DFT results

Within r2SCAN meta-GGA, KRuO3 (Cmcm, no. 63) is found to have a net magnetic moment μ of 0.0 μB per atom.
V4SiSb2 (I4/mcm, no. 140) was studied in r2SCAN meta-GGA, where its net magnetic moment μ equals 0.0 μB per atom.
Sr4Cu3IrO12 (Im-3m, no. 229) was studied in r2SCAN meta-GGA, where its net magnetic moment μ equals 0.0 μB per atom.
Ba3MnPdO5 (C2/c, no. 15) was studied in HSE06 hybrid DFT, where its net magnetic moment μ equals 0.0 μB per atom.
AgBe2InTe4 (I-4) was studied in r²SCAN+rVV10, where its net magnetic moment μ equals 0.0 μB per atom.
Within r²SCAN+rVV10, RbTlTe2 (I4/mcm, no. 140) is found to have a net magnetic moment μ of 0.0 μB per atom.
Within HSEsol, NaLiAl2Te4 (I-42m) is found to have a net magnetic moment μ of 0.0 μB per atom.
Within r2SCAN meta-GGA, Cd2GeSi3As4 (P1) is found to have a net magnetic moment μ of 0.0 μB per atom.
Within HSEsol, LaSeBr (R-3m, no. 166) is found to have a net magnetic moment μ of 0.0 μB per atom.
Within HSE06 hybrid DFT, NaTlO (P4/nmm, no. 129) is found to have a net magnetic moment μ of 0.0 μB per atom.
Cu3SiS4 (Pmn2_1, no. 31) was studied in DFT (PBE), where its net magnetic moment μ equals 0.0 μB per atom.
Within r2SCAN meta-GGA, TiZn (Fd-3m) is found to have a net magnetic moment μ of 1.0 μB per atom.